Simulation summary

## magnetite (Fe3O4), Re substituting for Fe (Re_Fe) (6-fold site), dopant: Re, 16.7%
r²SCAN results
remark: doubtful
density of states within about 0.4 eV of the Fermi level: 0.570 states/eV per atom
spin polarisation near the Fermi level: -97.39 %
net spin moment of the cell: 19 μB
largest spin moment on one atom: 3.693 μB

## Zr3Se4Te2, S substituting for Te (S_Te) in a sheet, dopant: S, 25%
GGA-PBEsol results
density of states within about 0.4 eV of the Fermi level: 0.209 states/eV per atom

## Ru3NiAl4 (I4/mmm, tetragonal), neutral Ru-on-Ni antisite (Ru_Ni), supercell size: 32 atoms
HSE results
density of states within about 0.4 eV of the Fermi level: 0.386 states/eV per atom

## YNiP (P6_3/mmc, hexagonal), neutral P vacancy (V_P), supercell size: 36 atoms
HSE results
density of states within about 0.4 eV of the Fermi level: 0.341 states/eV per atom

## Ba5As2 (P-1), neutral Ba vacancy (4-fold site), 28-atom cell
HSE results
density of states within about 0.4 eV of the Fermi level: 0.708 states/eV per atom

## anti-ThCr2Si2-type La2BiO2, Rh substituting for Bi (Rh_Bi), substituted fraction x = 1/5
r²SCAN results
density of states within about 0.4 eV of the Fermi level: 0.181 states/eV per atom

## Ti6CO2 (Pnnm, orthorhombic), neutral Ti vacancy (V_Ti) (site 1 of 2), supercell size: 36 atoms
HSE results
density of states within about 0.4 eV of the Fermi level: 0.457 states/eV per atom

## Hf2Ti2GeSi7 (C2, monoclinic), Zn substituting for Ge (Zn_Ge), substituted fraction x = 1/4
HSE results
density of states within about 0.4 eV of the Fermi level: 0.293 states/eV per atom